Formula	Space group	Functional	Average volume per atom [A^3/atom]
LaRuGe	P4/nmm	GGA-PBEsol	21.4
hexagonal CaAcSi	P6₃/mmc, #194	r²SCAN	29.6